crystal, space group, system, functional, volume per atom [A^3/atom]
Cl3HgK, Pm-3m, -, vdW-DF3-opt2, 29
famatinite-type In0.75Ga0.25As, -, +1.5% strain applied along the [001] axis, DFT (PBEsol), 27